r²SCAN+D3(BJ) gives Ba2CdCaSe4 (#10) (remark: doubtful: it includes the strain energy of another functional's geometry) an energy of formation of -1.87 eV per atom.
PBEsol predicts that InB4PSb4 (#82) has a lowest optical phonon at the zone centre (negative if imaginary) of 85.98 cm⁻¹.
r2SCAN gives MgTe (F-43m) (+2% uniaxial strain along [110]) an energy relative to the unstrained cell of 1.556 meV/atom and a uniaxial stress, positive in tension of 0.739 GPa.
PBEsol predicts that PbF3 (#225) (using the SnF3 cell parameters) has a static permittivity of 10.2.
PBEsol predicts that Li4ZnN2 (#166) has an elastic constant C13 of 27.34 GPa, an elastic constant C33 of 229.5 GPa, an elastic constant C44 of 38.96 GPa, a Poisson's ratio (Hill average) of 0.224, a longitudinal speed of sound in a polycrystal of 6.794 km/s and a transverse speed of sound in a polycrystal of 4.051 km/s.
HSE06 gives Cd3Zn4S7 (#160) a calculated smallest direct gap of 2.426 eV and a hole mass (harmonic mean over directions) of 0.556 m_e.
r2SCAN gives FrOsF6 (R-3m) a volume of 19.6 Å³ per atom.
PBEsol gives chalcopyrite LiInTe2 (I-42d) a lowest optical phonon at the zone centre (negative if imaginary) of 38.75 cm⁻¹, a mean lattice thermal conductivity at 300 K of 3.131 W/(m K), a lattice thermal conductivity across the c axis at 300 K of 2.743 W/(m K), a lattice thermal conductivity along the c axis at 300 K of 3.906 W/(m K) and a mean lattice thermal conductivity at 300 K with a single isotope of each element of 3.167 W/(m K).
LDA predicts that Na2GeCl4 (#65) has an energy of formation of -1.54 eV per atom.
MACE-MPA-0 (machine-learned potential) predicts that In2TeMoO8 (#65) has a shear modulus (Hill average) of 70.93 GPa, a Young's modulus (Hill average) of 185.0 GPa, a Poisson's ratio (Hill average) of 0.304, a longitudinal speed of sound in a polycrystal of 6.355 km/s, a transverse speed of sound in a polycrystal of 3.370 km/s and an elastic Debye temperature of 478.4 K.
LDA predicts that SiGeO4 (#1) (at a pressure of 6 GPa) has a calculated smallest direct gap of 4.565 eV.
PET-OMat-S (machine-learned potential) predicts that Al3GaO6 (#7) (uniaxial strain ∥ [010]: -2%) has a volume of 8.8 Å³ per atom.
PBEsol predicts that Ti2Ir2RhPt3 (#69) has a density of states within about 0.4 eV of the Fermi level of 0.511 states/eV per atom, a shear modulus (Hill average) of 170.0 GPa, a Young's modulus (Hill average) of 426.4 GPa, a highest zone-centre vibration of the computed cell of 241.3 cm⁻¹, an energy of mixing from TiIrPt2 and TiIrRh2 in the P4/mmm structure of -20.73 meV/atom and a Poisson's ratio (Hill average) of 0.254.
r2SCAN predicts that ZnSiN2 (#160) (at a pressure of 9 GPa) has a volume of 10.0 Å³ per atom.
r2SCAN gives MgZnSi2As4 (Pc) a volume of 22.5 Å³ per atom.
mTASK predicts that Ag2HgBr2I2 (#1) has a calculated smallest direct gap of 2.300 eV.